First-principles data

compound; symmetry; system; theory; remark; result
cubic AsTe; Fm-3m; -; GGA-PBEsol; doubtful; "density of states within about 0.2 eV of the Fermi level 0.535 states/eV per atom; mean Fermi velocity 14.83 10⁵ m/s"
trigonal EuMg2Sb2; P-3m1; on the lattice of CaMg2Sb2; r²SCAN; doubtful; "density of states within about 0.2 eV of the Fermi level 0.218 states/eV per atom; spin polarisation near the Fermi level 95.44 %"
trigonal TiMoCN; P3m1; -0.5% uniaxial strain along [0001]; SCAN; -; "density of states within about 0.2 eV of the Fermi level 0.857 states/eV per atom; mean Fermi velocity 2.698 10⁵ m/s"
RhCuAl4; I422; -1% uniaxial strain along [110]; AM05; -; "density of states within about 0.2 eV of the Fermi level 0.369 states/eV per atom; energy relative to the unstrained cell 0.665 meV/atom; uniaxial stress, positive in tension -1.473 GPa"